DFT results

Q: What does PBEsol give for the (100) SnPb₂Se₂Te surface (Imm2, #44) (6.5-Å-thick slab) (remark: doubtful)?
A: The E_vac − EF is 4.3 eV.